Crystal & Space group & System & Theory & Remark & Lattice thermal conductivity at 300 K (free paths limited by boundaries to 20 nm) [W/(m K)] & Lattice thermal conductivity at 300 K (free paths limited by boundaries to 100 nm) [W/(m K)] & Lattice thermal conductivity at 300 K (free paths limited by boundaries to 1000 nm) [W/(m K)] \\
\hline
4H-SiC & P6$_{3}$mc & Mg$_{i}$ defect, polytype 4H, defect charge +2, defect conc. 1E20/cm3, excl. free-carrier scattering, directional avg. & r2SCAN + T-matrix and Boltzmann transport & this method missed its lab check on dopants that give free carriers; the defect's scattering is probably a little low & 23.6 & 53.6 & 125 \\